Simulation summary

PBEsol ΔSCF on r2SCAN+rVV10 geometries predicts that an F atom (bonded to Si of the surface) of adsorbed atomic F on amorphous SiO2 with 4.1 Si-CH3 per nm² (coverage 0.69 per nm²) (remark: its lab check passed, but had no case like this; one small patch, and a learned potential made the glass; at best metastable, as a reacted form is lower) has a F 1s core-level binding energy (CLBE, from the surface's pre-adsorption vacuum level, aligned to one measured peak) of 690.62 eV.

PBEsol ΔSCF on r2SCAN+rVV10 geometries predicts that a surface F atom (bonded to Hf; 0.4 Å below the adsorbate-free surface's top heavy atom) beside intact adsorbed N2H4 on monoclinic HfO$_{2}$(-111) fluorinated to 18.3 F atoms/nm² (coverage 0.76 per nm²) (remark: its lab check passed, but had no case like this; the surface is metastable, as it has a lower form; a bond of the surface opens) has a F 1s core-level binding energy (CLBE, from the surface's pre-adsorption vacuum level, aligned to one measured peak) of 691.08 eV.